Computed values

formula; system; theory; remark; total EI cross section (10 eV) [Å²]; total EI cross section (12 eV) [Å²]; total EI cross section (15 eV) [Å²]; total EI cross section (20 eV) [Å²]; total EI cross section (30 eV) [Å²]; total EI cross section (50 eV) [Å²]
gaseous BCpMe2; name: (cyclopentadienyl)dimethylborane; binary-encounter-Bethe (BEB) theory on Hartree-Fock orbitals with an ωB97M-V threshold; not checked against measurements; 0.369; 1.01; 2.56; 6.55; 12.6; 17.6
gaseous MoOBr2; name: dibromooxomolybdenum; binary-encounter-Bethe (BEB) theory on G0W0 levels//ωB97X-D3(BJ); not checked against measurements; 0.0498; 0.606; 2.86; 6.49; 10.9; 14.0
gaseous InMe2(OSiH3); name: dimethyl(siloxo)indium; binary-encounter-Bethe (BEB) theory on G0W0 levels//ωB97X-D3(BJ); not checked against measurements; 0.0136; 0.588; 2.39; 6.24; 11.6; 15.9
gaseous SeH(NHtBu); name: (tert-butylamido)hydridoselenium; binary-encounter-Bethe (BEB) theory on Hartree-Fock orbitals with an ωB97M-V threshold; not checked against measurements; 0.289; 0.927; 2.50; 6.24; 11.7; 16.2
gaseous CrI2; name: chromium diiodide; binary-encounter-Bethe (BEB) theory on G0W0 levels//ωB97X-D3(BJ); not checked against measurements; 0.0736; 1.80; 4.69; 8.20; 12.2; 14.5
gaseous GeBr2I; name: dibromoiodogermyl radical; binary-encounter-Bethe (BEB) theory on G0W0 levels//ωB97X-D3(BJ); not checked against measurements; 0.124; 1.40; 4.74; 9.34; 14.6; 17.6